DFT results

Crystal, Case, Functional, Remark, Adsorption energy of the reacted state relative to the gas-phase molecule (negative if exothermic) [eV]
"atomic N adsorbed on hydroxylated α-Al2O3(0001), with 5.1 terminal OH and 5.1 bridging OH per nm²", "coverage 0.73 per nm², reacted: NH (with H from the surface, on Al and O)", rev-vdW-DF2//r²SCAN+rVV10, not checked against measurements; other products may be lower, -2.01